Within PBEsol, cubic ordered K0.5Na0.5 (space group Pm-3m) (remark: doubtful) is found to have an energy of mixing from K and Na in the Im-3m structure of 15.56 meV/atom.